DFT results

Compound	Symmetry	Method	Result	measured
scandium palladium antimonide (ScPd2Sb)	Fm-3m, cubic	r2SCAN	crystal density 8.90 g/cm^3; energy relative to competing phases 105 meV atom⁻¹; cohesive energy of the solid 4.54 eV atom⁻¹; density of states at the Fermi level 0.32 per eV per atom	-
tantalum telluride (Ta2Te3)	C2/m, monoclinic	vdW-DF3-opt2	crystal density 9.49 g/cm^3; energy relative to competing phases -9 meV atom⁻¹; density of states at the Fermi level 0.47 per eV per atom	-
Cs2SnO3	Cmcm	r2SCAN	crystal density 5.60 g/cm^3; energy relative to competing phases -51 meV atom⁻¹; cohesive energy of the solid 3.94 eV atom⁻¹	-
zinc tin arsenide	P-4m2, tetragonal	r2SCAN+rVV10	crystal density 5.56 g/cm^3; energy relative to competing phases -95 meV atom⁻¹; cohesive energy of the solid 3.06 eV atom⁻¹	ZnSnAs2 (chalcopyrite, I-42d): density = 5.53 g/cm³ (pycnometric)
EuZn5	P6/mmm	r2SCAN+rVV10	crystal density 7.71 g/cm^3; energy relative to competing phases -20 meV atom⁻¹; cohesive energy of the solid 2.10 eV atom⁻¹; density of states at the Fermi level 0.47 per eV per atom	-
Al4(P2S6)3	C2, monoclinic	r2SCAN+rVV10	crystal density 2.53 g/cm^3; energy relative to competing phases -15 meV atom⁻¹; cohesive energy of the solid 3.89 eV atom⁻¹	-
osmium disulfide	Pnnm, orthorhombic	r2SCAN	crystal density 9.06 g/cm^3; energy relative to competing phases 27 meV atom⁻¹; cohesive energy of the solid 5.15 eV atom⁻¹	OsS2 (Pa-3): cohesive energy = 5.11 eV per atom (heats of formation); OsS2 (cubic, Pa-3): density = 9.47 g/cm³
NaAsTeO6	P-31c	r2SCAN	crystal density 4.78 g/cm^3; energy relative to competing phases -60 meV atom⁻¹; cohesive energy of the solid 3.97 eV atom⁻¹	-
CuIn2PSe2	I-4m2	r2SCAN+rVV10	crystal density 5.41 g/cm^3; energy relative to competing phases 12 meV atom⁻¹; cohesive energy of the solid 3.53 eV atom⁻¹	-
chromium tin carbide (Cr47SnC48)	P-62m, hexagonal	r2SCAN	crystal density 6.55 g/cm^3; energy relative to competing phases 150 meV atom⁻¹; cohesive energy of the solid 5.40 eV atom⁻¹; density of states at the Fermi level 0.34 per eV per atom	-
CaAu2Al3	C2/m	r2SCAN	crystal density 7.37 g/cm^3; energy relative to competing phases 22 meV atom⁻¹; cohesive energy of the solid 3.89 eV atom⁻¹; density of states at the Fermi level 0.35 per eV per atom	-
BaTh(PO4)2	C2/c, monoclinic	r2SCAN	crystal density 5.71 g/cm^3; energy relative to competing phases -51 meV atom⁻¹; cohesive energy of the solid 6.34 eV atom⁻¹	-
YTi7Si8O28	P1, triclinic	r2SCAN+U	crystal density 3.68 g/cm^3; energy relative to competing phases 3 meV atom⁻¹	-
barium lutetium tungsten oxide (BaLu7W8O32)	P1, triclinic	r2SCAN+U	crystal density 9.49 g/cm^3; energy relative to competing phases 49 meV atom⁻¹	-
Zr8C7	Fm-3m	r2SCAN	crystal density 6.47 g/cm^3; energy relative to competing phases 26 meV atom⁻¹; cohesive energy of the solid 7.54 eV atom⁻¹; density of states at the Fermi level 0.10 per eV per atom	-
zirconium gallium carbide (Zr4GaC2)	P63/mmc, hexagonal	r2SCAN	crystal density 6.34 g/cm^3; energy relative to competing phases 78 meV atom⁻¹; cohesive energy of the solid 6.61 eV atom⁻¹; density of states at the Fermi level 0.31 per eV per atom	-
perovskite YbVO3	-	r2SCAN	crystal density 8.31 g/cm^3; energy relative to competing phases -47 meV atom⁻¹; cohesive energy of the solid 6.20 eV atom⁻¹	-
Tm-U-Ru compound Tm5URu6	Immm, orthorhombic	r2SCAN	crystal density 12.61 g/cm^3; energy relative to competing phases -92 meV atom⁻¹; density of states at the Fermi level 0.45 per eV per atom	-
AlGe2Bi	I-42d, tetragonal	r2SCAN+rVV10	crystal density 5.74 g/cm^3; energy relative to competing phases 131 meV atom⁻¹; cohesive energy of the solid 3.47 eV atom⁻¹; density of states at the Fermi level 0.03 per eV per atom	-
Zr-Fe-Al compound ZrFe4Al	F-43m, cubic	r2SCAN	crystal density 6.96 g/cm^3; energy relative to competing phases 38 meV atom⁻¹; cohesive energy of the solid 4.84 eV atom⁻¹; density of states at the Fermi level 0.72 per eV per atom	-
B2 magnesium oxide	-	r2SCAN+rVV10	crystal density 3.73 g/cm^3; energy relative to competing phases 806 meV atom⁻¹; cohesive energy of the solid 4.55 eV atom⁻¹	MgO (Fm-3m): density = 3.58 g/cm³ (Irtran 5), cohesive energy = 5.182 eV per atom (not a direct heat of vaporisation)
Zr4BN3	Pm-3m, cubic	r2SCAN	crystal density 6.87 g/cm^3; cohesive energy of the solid 7.08 eV atom⁻¹; density of states at the Fermi level 0.297 per eV per atom	-
HfTeSe4	P2/m	r2SCAN+rVV10	crystal density 6.42 g/cm^3; energy relative to competing phases 31 meV atom⁻¹; cohesive energy of the solid 4.09 eV atom⁻¹	-
SiS4O14	P21/c, monoclinic	r2SCAN	crystal density 2.01 g/cm^3; energy relative to competing phases 37 meV atom⁻¹; cohesive energy of the solid 4.36 eV atom⁻¹	-
CrB-type tantalum monoboride	-	r2SCAN	crystal density 14.18 g/cm^3; cohesive energy of the solid 7.96 eV atom⁻¹; density of states at the Fermi level 0.204 per eV per atom	density = 14.2 g/cm³ (orthorhombic, 298 K)
galena (PbS)	Fm-3m	r2SCAN+rVV10	crystal density 7.58 g/cm^3; cohesive energy of the solid 3.76 eV atom⁻¹	density = 7.6 g/cm³ (cubic, 298 K), cohesive energy = 574.2 kJ/mol, or 2.976 eV per atom (298 K)
Na2BaSi2O6	P21	r2SCAN	crystal density 3.60 g/cm^3; energy relative to competing phases 8 meV atom⁻¹; cohesive energy of the solid 5.64 eV atom⁻¹	-
Ca7AlIr16O48	Cm	r2SCAN	crystal density 7.63 g/cm^3; energy relative to competing phases 61 meV atom⁻¹; cohesive energy of the solid 5.10 eV atom⁻¹	-
Mg2Zr2Ti	I4/mmm	r2SCAN	crystal density 4.26 g/cm^3; energy relative to competing phases 6 meV atom⁻¹; cohesive energy of the solid 3.91 eV atom⁻¹; density of states at the Fermi level 0.59 per eV per atom	-
Ba7Mg2Mn3V2O20	R-3m, rhombohedral	r2SCAN+U	crystal density 5.54 g/cm^3; energy relative to competing phases 9 meV atom⁻¹	-
ordered Mg0.25Zn0.75Se	I-42m, tetragonal	r2SCAN	crystal density 4.72 g/cm^3; energy relative to competing phases 11 meV atom⁻¹; cohesive energy of the solid 3.02 eV atom⁻¹	-
Ti2MoPb	P4/mmm	r2SCAN+rVV10	crystal density 9.38 g/cm^3; energy relative to competing phases -15 meV atom⁻¹; cohesive energy of the solid 4.91 eV atom⁻¹; density of states at the Fermi level 0.60 per eV per atom	-